Simulation summary

formula & symmetry & method & magnetic moment [μB per atom] \\
\hline
TiSeF8 & P21/c & r2SCAN meta-GGA & 0.00 \\
IrO2 (iridium dioxide) & I41/amd & r2SCAN meta-GGA & 0.00 \\